orthorhombic TaFeGe in Pnma / DFT (PBEsol) / bulk modulus: 227 GPa
YbPtIn in P-62m, (20-21) surface / r2SCAN meta-GGA / surface energy γ: 1.08 J/m²